Calculated properties

At the ωB97M-V//ωB97X-D3(BJ) level, the gas-phase dissociative ionization e⁻ + HfCp2(OMe) → HfCp2⁺ + OCH3 + 2 e⁻ (remark: not checked against measurements) shows a minimum energy thermochemically required for the reaction at 0 K of 10.29 eV.
According to TASK on r2SCAN+rVV10 geometries, a BaTiO$_3$(001) slab in the tetragonal P4mm phase between two O-terminated RuO$_2$(110) contacts held at equal potential (11 cation planes thick, ending in BaO, rutile RuO2 strained to fit the film, single domain) (remark: not checked against measurements; an interface reacted; sensitive to spin) has an out-of-plane E-field in the film (negative if depolarizing) of -0.5 MV/cm.
According to r2SCAN, a Ga atom (bonded to 4 O; 3.98 Å from the defect) at an O vacancy holding one H (charge -1; as H on metal; the missing O was bonded to 1 Ga and 2 Zn; nearest metals Ga at 1.8 Å, Zn at 2.3 Å, Zn at 2.7 Å, In at 3.1 Å and Ga at 3.8 Å) in reduced-density amorphous InGaZnO$_4$ (ρ = 4.75 g cm⁻³) (remark: not checked against measurements; a learned potential made the glass; metals trap two of the electrons, and in HSE06 such forms are almost never as stable as charge +1; without the cell's charged background, about 0.2 eV higher per unit of positive charge; with the core hole its sign may differ) has an initial-state Ga 1s core-level binding energy shift relative to the Ga average in the defect-free film of 0.38 eV and an initial-state Ga 1s core-level binding energy shift relative to the same atom in the defect-free structure of 0.16 eV.
According to r2SCAN with half a core hole, an O atom (neighbours Ga at 1.83 Å (which has 4 O), Ga at 1.92 Å (5 O), Ga at 1.99 Å (3 O); 3.23 Å from the defect) at an O vacancy (charge 0; the missing O was bonded to 3 Ga; nearest metals Ga at 1.6 Å, Ga at 1.6 Å, Ga at 3.0 Å, Ga at 3.1 Å and Ga at 3.8 Å) in amorphous Ga$_2$O$_3$ (a-Ga$_2$O$_3$) (remark: such values missed their lab check; a learned potential made the glass) has an O K-edge absorption onset shift relative to the same atom without the defect of -0.72 eV and an O K-edge XAS centroid shift vs. the same atom in the defect-free structure of -0.08 eV.
According to binary-encounter-Bethe (BEB) theory on Hartree-Fock orbitals with an ωB97M-V threshold, gaseous TiCl3(SMe) (name: trichloro(methanethiolato)titanium) (remark: not checked against measurements; Hartree-Fock's electronic state may differ from DFT's) has an ionization rate constant K$_{iz}$ for Maxwellian electrons at T$_e$ = 2 eV of 3.2e-16 m³/s, an ionization rate constant K$_{iz}$ for Maxwellian electrons at T$_e$ = 3 eV of 3e-15 m³/s, an ionization rate constant K$_{iz}$ for Maxwellian electrons at T$_e$ = 5 eV of 2.2e-14 m³/s and an ionization rate constant K$_{iz}$ for Maxwellian electrons at T$_e$ = 10 eV of 1.2e-13 m³/s.
According to transition-state theory on optB88-vdW//r2SCAN+rVV10, the reaction CH3O3S* + H2 → MeSO3H + H* at a full inhibitor layer of methanesulfonic acid (bound by MeSO3H → CH3SO3* + ½ H2; 6.1 per nm²) on bare tungsten(110) (in-plane cell area 1.48 nm², pressure of the gas 10 Pa) (remark: r2SCAN+rVV10 missed its lab check on layers' densities and losses; a higher saddle may lie on the way) has an Arrhenius parameter E$_a$ for the rate constant from the adsorbed state at 250 °C of 1.15 eV, a log10 of the rate constant from the adsorbed state in s⁻¹ at 250 °C of 0.0, a log10 k$_r$ (reverse reaction, k$_r$ in s⁻¹) at 250 °C of 10.1 and a log10 of the reaction probability per surface collision at 250 °C of -12.7.
According to RPBE//r2SCAN+rVV10, the reaction HfCl4 → HfCl3* + Cl* (dissociative adsorption) on Mo(110)-(2×1)-O surface (0.5 ML, threefold hollow sites) (cell cross-section 1.12 nm² parallel to the surface) (remark: r2SCAN+rVV10 missed its lab check on barriers; a higher saddle may lie on the way; other bonds change too) has a ΔE‡ (from the start of the path) of 0.11 eV, a ΔE‡ measured from the infinitely separated reactants of -0.20 eV and a reverse activation energy of 0.03 eV.
At the HSE06 on r2SCAN geometries level, an In atom (bonded to 5 O and 1 H; to 6 O without the defect; 2.01 Å from the defect) at interstitial H (charge -1; as H on metal; nearest metals In at 2.0 Å, In at 2.0 Å, In at 2.3 Å, Zn at 3.0 Å and Zn at 3.0 Å) in amorphous In-Ga-Zn oxide (In:Ga:Zn = 4:2:3) (remark: such values missed their lab check, which had only other elements; a learned potential made the glass; usually not the lowest form at this charge; includes a lasting rearrangement of the glass; the sign means little, as η is near 1) shows a ¹¹⁵In quadrupolar coupling constant C_Q of 233 MHz.